DFT results

At the r2SCAN+SOC level, VPd11 (010) (Cmmm) (17.4 Å thick layer) (remark: doubtful: it includes the strain energy of another functional's geometry) shows a surface energy of 1.68 J m⁻².